DFT results

Q: What does r²SCAN give for tetragonal SiAl7 (#123)?
A: The mean atomic volume is 16 Å3/atom.

Task: estimate the PET-OMAD-S (machine-learned potential) result for trigonal SnSi4C5 (#156) (biaxially strained by +1.6% in the (0001) plane, cell otherwise fixed).
Answer: lowest zone-center optical phonon frequency (negative if imaginary) 98.99 cm^-1

Q: What does r²SCAN give for monoclinic WTiO5 (#6) (lattice parameters set to HfWO5 values)?
A: The computed E_g is 1.3 eV.

Q: What does PBE give for tetragonal PdRhFe2 (#123) (remark: not the ground state)?
A: The magnetic moment is 1.7 μB/atom.

Q: What does PBEsol give for TiNiSi2 (P4/mmm) (+0.8% uniaxial strain along [001])?
A: The average lateral strain is -0.242 %.

Q: What does GFN1-xTB (tight binding) give for tetragonal SnPb4Se5 (#139)?
A: The lowest zone-center optical phonon frequency (negative if imaginary) is 19.43 cm^-1.

Q: What does PET-OMAD-S (machine-learned potential) give for orthorhombic Pb8ZnPd (#21)?
A: The mean atomic volume is 28 Å3/atom.

Q: What does PBEsol give for four-layer hexagonal barium ruthenate (+3% biaxial strain parallel to (0001)) (remark: doubtful)?
A: The DOS within ~0.4 eV of E_F is 0.620 states/eV per atom and the total energy per atom referenced to zero strain is 17.45 meV atom⁻¹.

Task: estimate the r²SCAN result for Sc4Ir7Co (C2/m) (+1.6% uniaxial strain along [001]).
Answer: DOS within ~0.4 eV of E_F 0.786 states/eV per atom

Q: What does PBE give for rhombohedral Ga2In2AsSb3 (#160)?
A: The DOS within ~0.2 eV of E_F is 0.078 states/eV per atom.

Q: What does WC give for cubic iron arsenide (#225) (remark: not the ground state)?
A: The magnetic moment is 1.2 μB/atom.

Q: What does PBEsol give for monoclinic In4N3F3 (#5) (lattice parameters set to Sc4N3F3 values)?
A: The average nearest-neighbor distance ⟨d_NN⟩ is 2.084 angstrom and the mean first-shell distance at the In site is 2.152 angstrom.

Q: What does PBEsol give for GaAl6N7 (R3m) (-1.5% biaxial strain in the (0001) plane)?
A: The ε_⊥ (normal to the (0001) plane) is 0.581 %.

Task: estimate the PBE result for CoAg2Al (R-3m).
Answer: DOS within ~0.2 eV of E_F 0.664 states/eV per atom, ⟨v_F⟩ 3.933 10⁵ m/s, spin polarisation of the electronic states near the Fermi level -52.64 % and largest local spin magnetic moment μ_spin 1.869 μ_B

Q: What does r²SCAN give for orthorhombic CdPb3Te4 (#74) (biaxially strained by -2.4% in the (100) plane, cell otherwise fixed)?
A: The computed E_g is 0.2 eV.

Task: estimate the revPBE+D3(BJ) result for tetragonal Pb4C3Ge (#115) (+1.5% biaxial strain parallel to (001)).
Answer: mean biaxial stress (tension positive) 1.121 GPa